## amorphous InGaZnO4, In atom (with a share of the trapped electrons; neighbours O at 2.10, 2.21, 2.34 and 2.41 Å; nearest metal In at 2.98 Å; 2.09 Å from the defect) at an O vacancy holding one H (charge -1; as H on metal; the missing O was bonded to 2 Ga and 1 Zn; nearest metals In at 2.0 Å, In at 2.1 Å, In at 2.4 Å, Ga at 2.8 Å and Ga at 3.5 Å)
HSE06 ΔSCF on r2SCAN geometries results
remark: not checked against measurements; a learned potential made the glass; it may ionize in a larger cell; metals trap two of the electrons, and in HSE06 such forms are almost never as stable as charge +1; without the cell's charged background, about 0.2 eV higher per unit of positive charge
core-level In 3d binding-energy shift (relative to its element's mean in the defect-free film): -0.94 eV

## amorphous In-Ga-Zn-O (In:Ga:Zn = 3:2:1), In atom (neighbours O at 2.01, 2.06, 2.11 and 2.15 Å; nearest metal Ga at 3.27 Å; 3.5 Å from the defect) at interstitial H (charge +1; as a hydroxyl; nearest metals Ga at 2.4 Å, Ga at 2.7 Å, In at 2.8 Å, Ga at 3.1 Å and Ga at 3.4 Å)
r2SCAN ΔSCF results
remark: not checked against measurements; a learned potential made the glass; without the cell's charged background, about 0.2 eV higher per unit of positive charge
core-level In 3d binding-energy shift (relative to its element's mean in the defect-free film): 0.67 eV

## amorphous In-Ga oxide (In:Ga = 1:1), In atom (with a share of the trapped electrons; neighbours O at 2.09, 2.10, 2.19 and 2.21 Å; nearest metal Ga at 2.97 Å; 1.91 Å from the defect) at an O vacancy (charge 0; the missing O was bonded to 2 In and 1 Ga; nearest metals Ga at 1.7 Å, In at 1.9 Å, In at 2.0 Å, Ga at 3.7 Å and In at 3.7 Å)
HSE06 ΔSCF on r2SCAN geometries results
remark: not checked against measurements; a learned potential made the glass; the structure isn't a minimum in HSE06
core-level In 3d binding-energy shift (relative to its element's mean in the defect-free film): -0.06 eV

## amorphous oxide of In and Zn in the atomic ratio 2:1, metal atom (of those within 4 Å) whose 1s level changes most at an O vacancy (charge +2)
HSE06 ΔSCF on r2SCAN geometries results
remark: not checked against measurements; a learned potential made the glass; without the cell's charged background, about 0.2 eV higher per unit of positive charge; some sites include a lasting rearrangement of the glass
core-level In 3d binding-energy shift (relative to its element's mean in the defect-free film, mean over 5 sites where that is In): 0.41 eV
core-level In 3d binding-energy shift (relative to its element's mean in the defect-free film, lowest of 5 sites where that is In): 0.21 eV
core-level In 3d binding-energy shift (relative to its element's mean in the defect-free film, highest of 5 sites where that is In): 0.53 eV

## amorphous In-Ga-Zn oxide (In:Ga:Zn = 2:1:2), In atom (neighbours O at 2.06, 2.08, 2.13, 2.20 and 2.28 Å; nearest metal Zn at 3.10 Å; 2.53 Å from the defect) at interstitial H (charge +1; as a hydroxyl; nearest metals In at 2.5 Å, Zn at 2.7 Å, In at 2.8 Å, Ga at 2.9 Å and In at 3.1 Å)
HSE06 ΔSCF on r2SCAN geometries results
remark: not checked against measurements; a learned potential made the glass; without the cell's charged background, about 0.2 eV higher per unit of positive charge
core-level In 3d binding-energy shift (relative to its element's mean in the defect-free film): 0.42 eV

## amorphous oxide of In and Ga in the atomic ratio 3:1, In atom (with a share of the trapped electrons; neighbours O at 2.10, 2.17, 2.20 and 2.47 Å; nearest metal In at 2.86 Å; 2.66 Å from the defect) at interstitial H (charge -1; as a hydroxyl; nearest metals Ga at 2.4 Å, Ga at 2.5 Å, In at 2.7 Å, Ga at 2.8 Å and In at 3.0 Å)
r2SCAN ΔSCF results
remark: not checked against measurements; a learned potential made the glass; it may ionize in a larger cell; metals trap two of the electrons, and in HSE06 such forms are almost never as stable as charge +1; includes a lasting rearrangement of the glass; without the cell's charged background, about 0.2 eV higher per unit of positive charge
core-level In 3d binding-energy shift (relative to its element's mean in the defect-free film): -0.48 eV

## amorphous In-Ga-Zn oxide (In:Ga:Zn = 1:3:2), In atom (neighbours O at 2.05, 2.10 and 2.20 Å; H at 1.79 and 1.99 Å; nearest metal Zn at 3.08 Å; 1.58 Å from the defect) at an O vacancy holding two H (charge 0; as two H on metals; the missing O was bonded to 2 In, 1 Ga and 1 Zn; nearest metals In at 1.6 Å, Ga at 1.8 Å, Zn at 2.7 Å, In at 3.3 Å and Ga at 3.8 Å)
HSE06 ΔSCF on r2SCAN geometries results
remark: not checked against measurements; a learned potential made the glass; the structure isn't a minimum in HSE06; includes a lasting rearrangement of the glass
core-level In 3d binding-energy shift (relative to its element's mean in the defect-free film): 0.31 eV

## amorphous In-Ga-Zn-O (In:Ga:Zn = 3:1:1), In atom (neighbours O at 2.06, 2.10, 2.13 and 2.17 Å; H at 1.85 Å; nearest metal Ga at 3.10 Å; 1.85 Å from the defect) at an O vacancy holding one H (charge +1; as H on metal; the missing O was bonded to 2 In and 1 Zn; nearest metals In at 1.9 Å, In at 2.2 Å, Zn at 3.0 Å, Ga at 3.2 Å and In at 3.7 Å)
r2SCAN ΔSCF results
remark: not checked against measurements; a learned potential made the glass; includes a lasting rearrangement of the glass; without the cell's charged background, about 0.2 eV higher per unit of positive charge
core-level In 3d binding-energy shift (relative to its element's mean in the defect-free film): -0.16 eV

## amorphous In-Ga-Zn oxide (In:Ga:Zn = 10:1:1), In atom (with a share of the trapped electrons; neighbours O at 2.10, 2.13, 2.16 and 2.35 Å; nearest metal In at 2.83 Å; 3.87 Å from the defect) at interstitial H (charge -1; as a hydroxyl; nearest metals Ga at 2.4 Å, In at 2.8 Å, In at 3.0 Å, In at 3.1 Å and In at 3.1 Å)
LAK ΔSCF on r2SCAN geometries results
remark: not checked against measurements; a learned potential made the glass; metals trap two of the electrons, and in HSE06 such forms are almost never as stable as charge +1; includes a lasting rearrangement of the glass; without the cell's charged background, about 0.2 eV higher per unit of positive charge
core-level In 3d binding-energy shift (relative to its element's mean in the defect-free film): -0.16 eV

## amorphous In-Ga-Zn oxide (In:Ga:Zn = 2:1:1), In atom (neighbours O at 2.07, 2.16, 2.22, 2.31 and 2.42 Å; H at 1.88 Å; nearest metal Zn at 3.01 Å; 1.88 Å from the defect) at an O vacancy holding two H (charge 0; as two H on metals; the missing O was bonded to 2 In and 2 Zn; nearest metals Zn at 2.0 Å, In at 2.1 Å, In at 2.2 Å, Zn at 2.5 Å and Zn at 3.4 Å)
r2SCAN ΔSCF results
remark: not checked against measurements; a learned potential made the glass
core-level In 3d binding-energy shift (relative to its element's mean in the defect-free film): 0.17 eV

## amorphous In2O3, In atom (with a share of the trapped electrons; neighbours O at 2.09, 2.14, 2.14 and 2.47 Å; nearest metal In at 3.04 Å; 4.18 Å from the defect) at interstitial H (charge -1; as a hydroxyl; nearest metals In at 2.3 Å, In at 2.6 Å, In at 2.7 Å, In at 2.8 Å and In at 3.0 Å)
HSE06 ΔSCF on r2SCAN geometries results
remark: not checked against measurements; a learned potential made the glass; it may ionize in a larger cell; metals trap two of the electrons, and in HSE06 such forms are almost never as stable as charge +1; includes a lasting rearrangement of the glass; without the cell's charged background, about 0.2 eV higher per unit of positive charge
core-level In 3d binding-energy shift (relative to its element's mean in the defect-free film): -0.45 eV

## amorphous oxide of In and Ga in the atomic ratio 2:1, In atom (with a share of the trapped electrons; neighbours O at 2.10, 2.18 and 2.40 Å; H at 2.11 Å; nearest metal In at 2.82 Å; 1.4 Å from the defect) at an O vacancy holding one H (charge -1; as H on metal; the missing O was bonded to 2 In and 1 Ga; nearest metals In at 1.4 Å, In at 1.9 Å, Ga at 2.2 Å, In at 3.4 Å and In at 3.4 Å)
r2SCAN ΔSCF results
remark: not checked against measurements; a learned potential made the glass; metals trap two of the electrons, and in HSE06 such forms are almost never as stable as charge +1; without the cell's charged background, about 0.2 eV higher per unit of positive charge
core-level In 3d binding-energy shift (relative to its element's mean in the defect-free film): -0.17 eV